Relaxed structures from a DFT study of these cases:
- solid In2(C10H22N2O2)(iPr)4 (C10H22N2O2 has SMILES CC(C)(C)N([O-])CCN([O-])C(C)(C)C); molecular crystal, hypothetical packing copied from the Ga analogue
- gaseous In2(C10H22N2O2)(iPr)4 (C10H22N2O2 has SMILES CC(C)(C)N([O-])CCN([O-])C(C)(C)C); hypothetical packing copied from the Ga analogue

They can include metastable forms, forms that only their symmetry keeps from distorting, and reference structures, such as a clean host or a free molecule. Many lattices were held, and may come from another functional.

The crystal (InC11H25NO), relaxed in rev-vdW-DF2 with the lattice free:
{"group": "P2_1/c", "cell": {"a": 20.69, "b": 9.476, "c": 14.516, "beta": 106.49}, "sites": [["C", "4e", 0.0069, 0.6593, 0.3487], ["C", "4e", 0.0599, 0.0725, 0.9156], ["C", "4e", 0.0655, 0.5758, 0.1091], ["C", "4e", 0.0723, 0.5849, 0.4026], ["C", "4e", 0.1365, 0.5435, 0.1729], ["C", "4e", 0.1402, 0.5149, 0.8806], ["C", "4e", 0.1542, 0.1124, 0.667], ["C", "4e", 0.1574, 0.5779, 0.7224], ["C", "4e", 0.1925, 0.5601, 0.8298], ["C", "4e", 0.2489, 0.05, 0.3464], ["C", "4e", 0.2547, 0.7016, 0.9724], ["C", "4e", 0.2578, 0.6572, 0.5239], ["C", "4e", 0.2658, 0.1478, 0.0905], ["C", "4e", 0.3198, 0.0732, 0.0549], ["C", "4e", 0.3269, 0.5295, 0.1759], ["C", "4e", 0.3522, 0.0414, 0.7739], ["C", "4e", 0.354, 0.178, 0.0036], ["C", "4e", 0.3736, 0.0066, 0.1389], ["C", "4e", 0.4213, 0.1091, 0.7877], ["C", "4e", 0.4473, 0.6626, 0.0342], ["C", "4e", 0.4477, 0.7327, 0.4547], ["C", "4e", 0.469, 0.6956, 0.8733], ["H", "4e", 0.0136, 0.7263, 0.8406], ["H", "4e", 0.0137, 0.1151, 0.2242], ["H", "4e", 0.0206, 0.0887, 0.9528], ["H", "4e", 0.0269, 0.516, 0.132], ["H", "4e", 0.0324, 0.1465, 0.1136], ["H", "4e", 0.042, 0.1269, 0.8454], ["H", "4e", 0.0522, 0.6886, 0.1088], ["H", "4e", 0.06, 0.5452, 0.0336], ["H", "4e", 0.0926, 0.6345, 0.4741], ["H", "4e", 0.1051, 0.6015, 0.8828], ["H", "4e", 0.1059, 0.1276, 0.9575], ["H", "4e", 0.1105, 0.0735, 0.3405], ["H", "4e", 0.1119, 0.6441, 0.7104], ["H", "4e", 0.1204, 0.1812, 0.694], ["H", "4e", 0.1413, 0.0258, 0.1896], ["H", "4e", 0.1483, 0.1453, 0.5916], ["H", "4e", 0.1631, 0.0227, 0.4545], ["H", "4e", 0.1733, 0.6096, 0.1503], ["H", "4e", 0.1917, 0.6274, 0.6863], ["H", "4e", 0.2063, 0.136, 0.7091], ["H", "4e", 0.2071, 0.6232, 0.5257], ["H", "4e", 0.2269, 0.6297, 0.0069], ["H", "4e", 0.2274, 0.1527, 0.3175], ["H", "4e", 0.2292, 0.2011, 0.0306], ["H", "4e", 0.2385, 0.0736, 0.1241], ["H", "4e", 0.2737, 0.0646, 0.4236], ["H", "4e", 0.2769, 0.5776, 0.1659], ["H", "4e", 0.2871, 0.0183, 0.311], ["H", "4e", 0.2879, 0.6759, 0.5985], ["H", "4e", 0.2899, 0.2268, 0.145], ["H", "4e", 0.3058, 0.6576, 0.9837], ["H", "4e", 0.3156, 0.1221, 0.7817], ["H", "4e", 0.3191, 0.2114, 0.9351], ["H", "4e", 0.323, 0.0459, 0.616], ["H", "4e", 0.352, 0.5525, 0.6885], ["H", "4e", 0.3616, 0.6138, 0.1673], ["H", "4e", 0.3707, 0.2287, 0.5493], ["H", "4e", 0.3994, 0.1311, 0.9901], ["H", "4e", 0.405, 0.0914, 0.1809], ["H", "4e", 0.4071, 0.564, 0.6132], ["H", "4e", 0.4116, 0.5751, 0.0072], ["H", "4e", 0.4204, 0.1862, 0.73], ["H", "4e", 0.4329, 0.6121, 0.8389], ["H", "4e", 0.4336, 0.7117, 0.0949], ["H", "4e", 0.4391, 0.166, 0.8565], ["H", "4e", 0.4601, 0.03, 0.7852], ["H", "4e", 0.4724, 0.7298, 0.3164], ["H", "4e", 0.4812, 0.1438, 0.5999], ["H", "4e", 0.4837, 0.6467, 0.485], ["H", "4e", 0.4976, 0.6137, 0.0639], ["In", "4e", 0.1505, 0.5997, 0.3248], ["In", "4e", 0.3528, 0.6172, 0.3852], ["N", "4e", 0.2213, 0.7041, 0.8676], ["N", "4e", 0.2881, 0.5409, 0.482], ["O", "4e", 0.2361, 0.0243, 0.9057], ["O", "4e", 0.2703, 0.7421, 0.8181]]}

A free molecule (22 C, 50 H, 2 In, 2 N and 2 O atoms), relaxed in rev-vdW-DF2:
78
pbc="F F F"
H -2.25 1.531 2.315
H -1.656 2.379 3.779
H -1.16 0.701 3.458
H -1.312 3.465 0.852
H 0.365 4.034 1.123
H -0.857 4.25 2.392
H 1.331 1.308 3.515
H 0.717 2.892 4.04
H 1.883 2.805 2.713
H 2.508 -0.58 -4.399
H 1.256 0.527 -3.792
H 2.931 0.63 -3.18
H 3.814 -1.153 -1.587
H 3.478 -2.413 -2.79
H 2.778 -2.548 -1.153
H -0.096 -1.608 -3.431
H 0.484 -2.847 -2.286
H 1.282 -2.64 -3.878
H 3.172 -1.472 4.787
H 1.65 -2.344 4.509
H 1.63 -0.585 4.743
H 4.172 -2.464 2.664
H 3.359 -2.262 1.092
H 2.677 -3.353 2.313
H -2.769 -2.747 3.823
H -1.674 -1.429 4.299
H -1.032 -3.06 4.006
H -2.765 -3.647 1.412
H -1.038 -4.029 1.569
H -1.595 -3.007 0.225
H -2.247 3.967 -3.665
H -2.395 3.474 -1.965
H -3.052 2.434 -3.249
H 0.286 4.172 -3.561
H 1.282 2.873 -2.869
H 0.198 3.83 -1.827
H -3.871 -1.9 -3.454
H -2.294 -1.4 -4.104
H -3.544 -0.183 -3.763
H -4.23 0.291 -1.272
H -3.358 -0.528 0.043
H -4.479 -1.446 -0.999
H 2.009 2.112 0.847
H 0.838 2.37 -0.467
H 2.632 1.014 -1.24
H 2.584 -0.098 0.151
H 2.892 -0.281 2.571
H -2.282 -1.214 1.861
H -0.745 1.961 -4.092
H -2.084 -1.903 -1.645
O 0.634 -1.449 -0.373
O -1.065 1.051 0.317
C -1.39 1.669 2.982
C -0.512 3.569 1.599
C 1.014 2.301 3.161
C 2.139 -0.063 -3.501
C 3.042 -1.845 -1.955
C 0.801 -2.115 -3.039
C 2.191 -1.411 4.275
C 3.183 -2.383 2.172
C -1.763 -2.315 3.649
C -1.746 -3.228 1.292
C -2.209 3.093 -2.984
C 0.29 3.351 -2.817
C -3.088 -1.118 -3.393
C -3.714 -0.645 -0.992
C 1.239 1.619 0.234
C 1.959 0.506 -0.531
C -0.181 2.201 2.207
C 1.787 -1.11 -2.438
C 2.365 -1.235 2.764
C -1.56 -1.989 2.17
C -0.856 2.378 -3.073
C -2.575 -0.968 -1.961
N 0.126 1.185 1.111
N 1.076 -0.423 -1.276
In 0.391 -1.069 1.742
In -1.001 0.562 -1.778

A free molecule (22 C, 50 H, 2 In, 2 N and 2 O atoms), relaxed in rev-vdW-DF2:
78
pbc="F F F"
H 1.107 3.732 3.722
H 1.704 3.922 2.064
H 2.268 2.547 3.065
H 0.521 0.87 3.947
H -1.117 0.836 3.229
H -0.653 2.162 4.332
H -1.256 3.894 2.579
H -1.763 2.574 1.497
H -0.582 3.798 0.937
H 2.519 1.681 -3.409
H 1.565 0.991 -4.731
H 0.738 1.773 -3.365
H 3.667 -0.372 -2.542
H 3.149 -1.095 -4.081
H 2.804 -1.934 -2.536
H -0.523 -0.53 -3.681
H 0.273 -2.013 -3.07
H 0.733 -1.317 -4.657
H 3.472 -1.687 4.226
H 2.165 -2.82 3.832
H 1.777 -1.146 4.284
H 4.632 -2.099 1.975
H 3.723 -1.925 0.449
H 3.38 -3.28 1.541
H -0.716 -2.884 3.826
H -2.225 -3.637 3.273
H -1.999 -1.878 3.118
H 0.623 -4.557 2.247
H 0.177 -4.642 0.527
H -0.939 -5.253 1.773
H -2.416 3.267 -4.069
H -2.932 1.608 -3.713
H -1.252 1.931 -4.188
H -3.309 4.053 -1.875
H -2.759 3.358 -0.333
H -3.822 2.422 -1.407
H -3.972 -2.202 -2.336
H -2.667 -1.465 -3.291
H -3.957 -0.449 -2.604
H -4.104 -0.14 -0.015
H -2.877 -0.876 1.037
H -4.075 -1.9 0.207
H 2.159 2.577 0.488
H 0.651 2.496 -0.455
H 2.656 1.395 -1.45
H 2.691 0.192 -0.146
H 2.858 -0.296 2.188
H -1.669 -2.993 0.888
H -0.905 3.239 -2.037
H -1.84 -2.016 -0.985
O 1.073 -1.355 -0.91
O -0.364 0.477 0.911
C 1.4 3.18 2.817
C -0.291 1.492 3.537
C -0.909 3.197 1.801
C 1.592 1.136 -3.641
C 2.868 -0.954 -3.026
C 0.433 -1.08 -3.625
C 2.49 -1.771 3.721
C 3.631 -2.205 1.511
C -1.484 -2.849 3.034
C -0.216 -4.446 1.538
C -2.096 2.318 -3.596
C -2.967 3.12 -1.386
C -3.307 -1.319 -2.407
C -3.429 -1.007 0.094
C 1.362 1.892 0.158
C 2.029 0.843 -0.737
C 0.222 2.316 2.348
C 1.517 -0.234 -2.95
C 2.588 -1.364 2.25
C -0.876 -3.069 1.647
C -1.755 2.538 -2.119
C -2.503 -1.146 -1.118
N 0.739 1.339 1.345
N 1.089 -0.045 -1.5
In 0.637 -1.514 1.211
In -1.155 0.597 -1.182
